Calculated properties

Rh(CH$_{2}$CHCH$_{2}$)$_{3}$* fragmentation step giving Rh(CH$_{2}$CHCH$_{2}$)$_{2}$* + CH$_{2}$CHCH$_{2}$* on an Rh(211) slab
functional: RPBE//rev-vdW-DF2
remark: it probably has a faster way to split; DFT didn't follow the whole path
intrinsic activation energy of the surface step, from the adsorbed reactant: 0.31 eV
saddle-point energy with respect to the gaseous reactant: -1.38 eV

RuOF(ads) → RuO(ads) + F(ads) on Ru(0001) at a N precoverage of 5.9 nm⁻², supercell area of 1.02 nm²
functional: RPBE//rev-vdW-DF2
remark: the barrier may be too high, as the path starts above the reactants' lowest state
intrinsic activation energy of the surface step, from the adsorbed reactant: 1.28 eV
activation energy of the reverse reaction from the separately adsorbed products: 1.53 eV
E$_{TS}$(covered) − E$_{TS}$(clean), both relative to the gas phase: 1.37 eV

reaction Mo(N(CH3)2)3* → Mo(N(CH3)2)2* + N(CH3)2* on Mo(111)
functional: r²SCAN+rVV10//rev-vdW-DF2
remark: the same calculation in rev-vdW-DF2 missed its lab check
intrinsic activation energy of the surface step, from the adsorbed reactant: 0.09 eV

surface reaction SiH$_{2}$F(ads) → SiHF(ads) + H(ads) on C49-TiSi$_{2}$(021) with Si termination (lattice parameters a < c < b)
functional: r²SCAN+rVV10//rev-vdW-DF2
remark: the same calculation in rev-vdW-DF2 missed its lab check; the surface itself rearranges
intrinsic activation energy of the surface step, from the adsorbed reactant: 0.44 eV

surface reaction SiH$_{2}$F_ads → SiHF_ads + H_ads on single-crystal Ir(111)
functional: rev-vdW-DF2
remark: this method missed its lab check; the saddle is mainly another motion than the bond's breaking
intrinsic activation energy of the surface step, from the adsorbed reactant: 0.01 eV

the reaction SiHCl2* → SiCl2* + H* on Si-terminated tetragonal MoSi2(112)
functional: r²SCAN+rVV10//rev-vdW-DF2
remark: the same calculation in rev-vdW-DF2 missed its lab check
intrinsic activation energy of the surface step, from the adsorbed reactant: 0.70 eV

I loss from adsorbed Mo(NH$_{2}$)I$_{2}$ to give Mo(NH$_{2}$)I* and I* on β-Mo$_{2}$N(001) with Mo/N termination
functional: r²SCAN+rVV10//rev-vdW-DF2
remark: the same calculation in rev-vdW-DF2 missed its lab check; the program warned about an electronic state
intrinsic activation energy of the surface step, from the adsorbed reactant: 0.20 eV